Simulation summary

SiMe3(OMe) adsorbed on fluorinated monoclinic HfO2(-111), with 18.3 F per nm², coverage 0.76 per nm², intact; r2SCAN+rVV10 (remark: the surface is metastable, as it has a lower form; a bond of the surface opens); total Bader charge summed over the adsorbate atoms, net of nuclear charge: 0.18 e; adsorption-induced change in vacuum level, ΔE_vac: -1.69 eV